compound, case, functional, remark, initial-state C 1s CLS range over like atoms (max − min) [eV]
amorphous HfO₂ surface with OH at an areal density of 6.7 nm⁻², "C atom (bonded to O and Co; one of 3 alike) of intact adsorbed Co(CO)3(NO), coverage 0.84 per nm²", r²SCAN on r²SCAN+rVV10 geometries, "one small patch, and a learned potential made the glass", 0.16